Computed values

rev-vdW-DF2 run on Hf2TiSe6 in P-3m1, #164 finished: a-axis lattice constant = 3.671 Å, cell parameter along the c axis = 18.29 Å, ρ = 6.837 g cm⁻³, nearest-neighbor distance averaged over all atoms = 2.637 Å
PBE+D3(BJ) run on ordered In0.5Ga0.5S in P-6m2, #187 finished: a-axis lattice constant = 3.727 Å, cell parameter along the c axis = 15.84 Å, ρ = 4.333 g cm⁻³, nearest-neighbor distance averaged over all atoms = 2.441 Å, minimum distance from S to its nearest neighbors = 2.382 Å, longest S–neighbour distance in the first coordination sphere = 2.500 Å
DFT-PBEsol run on NbAl2 in I4/mmm, #139, at 3 GPa finished: a-axis lattice constant = 3.069 Å, cell parameter along the c axis = 10.05 Å, ρ = 5.154 g cm⁻³, nearest-neighbor distance averaged over all atoms = 2.712 Å, minimum distance from Nb to its nearest neighbors = 2.772 Å, longest Nb–neighbour distance in the first coordination sphere = 3.300 Å
DFT-r2SCAN run on Zn3Pb2SiCl18, freestanding sheet finished: a-axis lattice constant = 10.83 Å, nearest-neighbor distance averaged over all atoms = 2.399 Å, z_max − z_min of the atomic positions = 2.943 Å